First-principles data

[DFT-r2SCAN] Rh2PdH5 [P3m1]: crystal density = 8.86 g/cc, energy relative to the most stable decomposition products = 12 meV atom⁻¹, E_coh = 3.36 eV atom⁻¹, total density of states (TDOS) at EF = 0.24 per eV per atom
[r2SCAN+U] beryllium iron fluoride BeFeF₅ [C2/c, #15]: crystal density = 2.96 g/cc